HgGaSeCl [P3m1, #156]
functional: r²SCAN+rVV10
V/N: 27.7 Å³ per atom

Li(NH3)I [Cmc21, #36]
functional: r²SCAN+rVV10
ratio of bulk to shear moduli (K/G): 2.36
vl: 2.86 km s⁻¹
shear sound velocity: 1.49 km s⁻¹
average elastic wave velocity vm: 1.66 km s⁻¹
Debye characteristic temperature: 198 K
κph,min: 0.52 W/m·K

Y10Ga3Si3 [P-62m]
functional: r2SCAN
number of electrons per f.u. not assigned to any atom: 0.05

EuCu(CO3)2 [C2/c, #15], 151Eu Mössbauer spectrum
functional: r2SCAN
Eu isomer shift relative to EuF3: -6.5 mm/s

Fr3Fe2Br8 [Cm, #8]
functional: HSE06
calculated minimum direct energy gap: 0.98 eV
calculated energy gap including spin-orbit interaction: 0.98 eV

Ca3Au4In2Ga2 [P-3m1, #164]
functional: r2SCAN
real part ε1 of the complex permittivity for 633 nm light: -2.1
ε2 at 633 nm: 18

Sr2Cu2Ga [Immm]
functional: r2SCAN
V/N: 24.2 Å³ per atom

ZrNbGa6 [P4/mmm, #123]
functional: r2SCAN
mean imaginary part of the interband dielectric function from 800 to 2500 nm: 22

Na2Mg2BiP [P4mm, #99]
functional: r2SCAN
electron effective mass m*: 0.20 m0

V4Mn2Zn3C3 [C2/c]
functional: r2SCAN
average Bader volume of V: 9.7 Å3
average Bader volume of Mn: 10.9 Å3
average Bader volume of Zn: 16.5 Å3
average Bader volume of C: 10.2 Å3

MnIr8 [I4/mmm]
functional: r2SCAN
Mn local moment: 3.32 μ_B

Ta2Ru3Si2 [R3m, #160]
functional: r2SCAN
V/N: 15.3 Å³ per atom

LaZn3Si2 [C2/m, #12]
functional: r2SCAN
unscreened intraband plasma energy: 3.47 eV
minimum unscreened ħω_p over polarizations: 3.13 eV
lowest bulk plasmon energy: 14.08 eV
localised surface plasmon Q factor (−ε1/ε2) for 633 nm light: 0.03
solar energy absorption of an opaque layer: 41 %
visible light transmission (VLT) through a 10 nm film: 20 %

Sc6Sb3As2Se [C2/m, #12]
functional: r2SCAN
single-crystal elastic constant C46: -9.5 GPa

RbAgGa2Cl8 [P-3, #147]
functional: r²SCAN+rVV10
ΔEf: -1.49 eV atom⁻¹

TiTa5C4 [C2/m, #12]
functional: r2SCAN
unscreened plasma frequency: 3.22 eV
√⟨v_F²⟩: 4.09 ×10⁵ m/s
ρλ: 21.4 ×10⁻¹⁶ Ω m²
lowest Drude plasma frequency: 2.30 eV
largest principal plasma frequency: 3.85 eV
figure of merit ρλ along the optimal transport axis: 15.3 ×10⁻¹⁶ Ω m²